Within optB88-vdW//rev-vdW-DF2, CH3-covered Ru(0001) (slab area 1.02 × 10⁻¹⁴ cm² per cell) is found to have a ΔE_ads per adsorbate (mean, 1.0 nm^-2, negative = exothermic) of -2.33 eV, a ΔE_ads per adsorbate (mean, 2.9 nm^-2, negative = exothermic) of -2.30 eV, a ΔE_ads per adsorbate (mean, 3.9 nm^-2, negative = exothermic) of -2.28 eV, a ΔE_ads per adsorbate (mean, 5.9 nm^-2, negative = exothermic) of -2.19 eV, a ΔE_ads per adsorbate (mean, 6.9 nm^-2, negative = exothermic) of -2.18 eV and a ΔE_ads per adsorbate (mean, 7.9 nm^-2, negative = exothermic) of -2.17 eV. The 90° Shockley partial in GaP in F-43m (Burgers vector 1/6⟨112⟩, line along ⟨110⟩, glide plane (111), core structure: glide set, with the double-period reconstruction, dipole array with cores 19 Å apart) was studied in r2SCAN meta-GGA (remark: not checked against measurements), where its lower end of the bond-angle range at the P core equals 93 deg, its maximum bond angle at the P core equals 133 deg, its lower bound of the signed atomic volume change (Voronoi, vs. bulk) at the phosphorus core equals -6.4 % and its max[(V_Voronoi − V_bulk)/V_bulk] over atoms at the P core equals 6.7 %. The band of the Si-O stretch of OH bonded to Si (mixed with the bend of OH bonded to Si; the lower in wavenumber of 2 such; one mode per cell) at the reacting site after the step H2O(g) → OH* + H* (at the two atoms of one dimer (bare Si and bare Si)) on clean Si(001)-2×1 (2.4 nm² cell) was studied in DFT (PBEsol) (remark: the product may have lower forms), where its harmonic frequency ω equals 777 1/cm. Within rev-vdW-DF2, the reaction AlH2(iPr-amd)* → AlH2* + iPr-amd* on Cu(111) (iPr-amd: N,N'-diisopropylacetamidinate) (remark: this method puts whole depositions too far uphill) is found to have a reaction energy at infinite separation of the adsorbed species of 1.32 eV. The band of the bend of CH bonded to two C (mixed with the C-C stretch of CH bonded to two C; the highest in wavenumber of 7 such; one mode per cell) at the reacting site after the step O-H* + SiPh(OMe)3 → O-SiPh(OMe)2* + MeOH on SiO2(101) (α-cristobalite, 4.9 single silanols/nm²) (computational cell 1.6 nm² in area) was studied in rev-vdW-DF2 (remark: not checked against measurements; the product may have lower forms), where its surface-normal component of the infrared intensity per cell equals 6.5 km/mol. Within B2GP-PLYP-D3(BJ)//ωB97X-D3(BJ), gas-phase OH⁺ formation via e⁻ + TiCl2(OH) → TiCl2 + OH⁺ + 2e⁻ (remark: not checked against measurements) is found to have a 0 K thermochemical threshold energy of 17.88 eV. Within scalar-relativistic r²SCAN, a pair of neutral Mn and Pd atoms in vacuum (lowest-energy spin-unrestricted solution found) is found to have a number of spin-up minus spin-down electrons with the atoms 1.3 Å apart of 1, a number of spin-up minus spin-down electrons with the atoms 1.4 Å apart of 5, a number of spin-up minus spin-down electrons with the atoms 1.5 Å apart of 5, a number of spin-up minus spin-down electrons with the atoms 1.6 Å apart of 5, a number of spin-up minus spin-down electrons with the atoms 1.8 Å apart of 5 and a number of spin-up minus spin-down electrons with the atoms 2 Å apart of 5. Within ωB97M-V/SMD//B3LYP-D4 with no outer waters, the aqueous conversion of [WO(O2)2(H2O)2] (distorted pentagonal bipyramidal, singlet, ligand bound by 4 O) to [WO(HO2)(O2)(OH)(H2O)2] (pentagonal bipyramidal, singlet, ligand bound by 3 O, protonated at O) (balanced by liquid water; ligand, in any protonation state: peroxide) (remark: not checked against measurements) is found to have a standard ΔG at 25 °C of 25.7 kJ mol⁻¹. an isolated pair of neutral Ni and La atoms (lowest electronic state found, relative to the separate atoms) was studied in scalar-relativistic MP2 (remark: not checked against measurements; far from CCSD(T), as second order isn't enough), where its interaction energy ΔE_int at 1.4 Å equals 14.96 eV, its interaction energy ΔE_int at 1.5 Å equals 6.577 eV, its interaction energy ΔE_int at 1.6 Å equals 1.359 eV, its interaction energy ΔE_int at 1.8 Å equals -3.557 eV and its interaction energy ΔE_int at 2 Å equals -4.857 eV. Within HSE06 hybrid DFT, an interstitial nitrogen atom (N_{i}) in beta-SiC (3C polytype, charge +2, spin 1/2, about C2v symmetry, nucleus: Si with 3 C at 1.83 to 1.86 Å and 1 N at 1.85 Å, 1.85 Å from the atom with the most spin, mean of 2 alike) (remark: the isotropic part lacks core polarization) is found to have a smallest-magnitude principal value of the ²⁹Si hyperfine tensor of 10.1 MHz, a ²⁹Si A-tensor principal component of second-largest magnitude of 10.6 MHz and a largest-magnitude principal component of A(²⁹Si) of 10.9 MHz. Within r2SCAN meta-GGA, a Ga atom (neighbours O at 1.83, 1.85 and 1.88 Å; nearest metal Zn at 2.83 Å; 1.68 Å from the defect) with the most spin in its sphere at an O vacancy (charge +1; the missing O was bonded to 1 In, 1 Ga and 1 Zn; nearest metals Ga at 1.7 Å, Zn at 2.0 Å, In at 2.1 Å, In at 3.3 Å and Zn at 3.4 Å) in amorphous mixed oxide of indium, gallium and zinc in the atomic proportions 2:1:2 (remark: a learned potential made the glass; the structure isn't a minimum in HSE06; this form is never the stable one in HSE06) is found to have a site-projected s spin magnetisation (PAW sphere) of 0.060 electrons, a p component of the local spin magnetization in the PAW sphere of 0.083 electrons and a d-orbital spin population in the atom's PAW sphere of 0.007 electrons. Within CCSD(T)//ωB97X-D3(BJ), dissociative electron ionisation of an isolated HfS molecule (products: Hf, S⁺, 2 e⁻) (remark: not checked against measurements; includes a large, rough spin-orbit shift; an atom's spin-orbit lowering may be too small) is found to have a 0 K thermochemical threshold energy of 16.28 eV.